DFT results

DFT-PBEsol run on TaMoO4 (P21/c) finished: net magnetization = 0.47 μB/atom